Calculated properties

cubic AsB (F-43m, No. 216), complex formed by a Si dopant on an As site and a B-site vacancy, net charge -2 e by r2SCAN (remark: such values missed their lab check; one k-point can split like atoms by about 0.3 eV) => initial-state As 3d binding-energy shift from the perfect crystal (one atom 2.5 Å from the defect's centre, the lower in value of 2 sorts there) -1.93 eV, initial-state As 3d binding-energy shift from the perfect crystal (mean over 2 atoms 2.5 Å from the defect's centre, the higher in value of 2 sorts there) -1.83 eV, initial-state As 3d binding-energy shift from the perfect crystal (mean over 2 atoms 3.5 Å from the defect's centre) -0.75 eV, initial-state As 3d binding-energy shift from the perfect crystal (one atom 3.6 Å from the defect's centre) -0.75 eV, initial-state As 3d binding-energy shift from the perfect crystal (mean over 3 atoms 4.2 Å from the defect's centre) -0.48 eV
N2OSi2 (Cmc21, No. 36), Pb dopant on a Si site, under the most favourable growth conditions for the dopant, Δμ_Pb = 0 eV and Δμ_Si = -1.69 eV relative to the elemental phases by r2SCAN with HSE06 band edges (remark: not converged with the cell's size; not checked against measurements) => formation energy with Fermi level at valence band top (charge -1) 9.43 eV
amorphous SiO2 with 4.1 × 10¹⁴ F atoms/cm², etch step (*O)2SiF2 + CF4(g) → (*O)SiF3 + *OCF3 (CF4 breaking the Si-O back bond; once the site has reacted with 1 HF), central Si with r(Si–F) = 1.56, 1.57 Å and r(Si–O) = 1.60, 1.60 Å before reaction, scissile bond 1.60 Å, A_cell = 1.45 nm² by r2SCAN+rVV10 (remark: one patch of a glass that a learned potential made; one site of one small amorphous model; the surface is metastable, as it has a lower form; charges from the smooth valence density) => Bader charge of the reacting Si atom at the transition state 3.29 e, Bader charge of the reacting O atom at the transition state -1.56 e, Bader charge of the reacting C atom at the transition state 2.62 e, Bader charge of the reacting F atom at the transition state -0.81 e
monoclinic ZrO2 (P21/c), Hf on Zr's site next to La on Zr's site, charge 0, spin 1/2, about C1 symmetry, nucleus: O with 1 Hf at 2.04 Å, 1 O at 2.11 Å, 1 Zr at 2.12 Å and 1 La at 2.38 Å, with the most spin by DD-PBE0 on HSE06 geometries (remark: a lower, rearranged state exists) => isotropic ¹⁷O hyperfine coupling a -52.5 MHz, axial ¹⁷O hyperfine coupling b (A∥ = a + 2b) -77.7 MHz, quadrupole coupling eQVzz/h of ¹⁷O -7.81 MHz, net spin on the atom (in its Voronoi cell) 0.471 electrons
reaction Nb(CH3)3Cl2* → Nb(CH3)2Cl2* + CH3* on Si-terminated NbSi2(10-12) precovered with 6.5 CH3 per nm², cell cross-section 1.53 nm^2 by harmonic transition-state theory on RPBE//rev-vdW-DF2 (remark: the surface itself rearranges; the barrier may be far too high, as the path may not begin at the reactant's lowest pose; the saddle has no imaginary mode on a rigid slab; the layer rearranges into a higher form than its reference, and a lower one may exist; may include a further rebuilding of the surface; may be too fast, as any rise to the separated fragments isn't counted; the reactant is unbound in this method, so this means little) => log10 of the forward rate constant in s⁻¹ (200 °C) -33.0, log10 of the forward rate constant in s⁻¹ (300 °C) -25.9, log10 of the forward rate constant in s⁻¹ (400 °C) -21.0
the reactant complex of the gas-phase protolysis Pt(CH3O)F5 + CH3OH → Pt(CH3O)2F4 + HF, triplet by PBE0-D3(BJ)//ωB97X-D3(BJ) (remark: not checked against measurements; a species has a lower, rearranged form; strong spin-orbit coupling is left out) => enthalpy at 298 K relative to the separated reactants -104.7 kJ/mol
a single Cr adatom on bare NiAl(110) by r2SCAN+rVV10 => distance to the nearest Ni atom (at its lowest site) 2.52 Å, height above the clean surface's outermost atom (at its lowest site) 1.87 Å, Bader charge (at its lowest site) 0.43 e, magnitude of its Hirshfeld spin moment (at its lowest site) 4.43 μB
reaction Ni(CH2CHCH2)(Cp)* → Ni(cyclo[CCHCHCHCH])(CH2CHCH2)* + H* on Ni/Si-terminated NiSi(111) precovered with 1.7 CH2CHCH2 per nm², cell cross-section 1.16 nm^2 by rev-vdW-DF2 (remark: this method missed its lab check on clean surfaces' barriers; the barrier may be far too high, as the path may not begin at the reactant's lowest pose) => activation barrier from the adsorbed reactant 0.95 eV, energy of the transition state relative to the gas-phase reactant -0.91 eV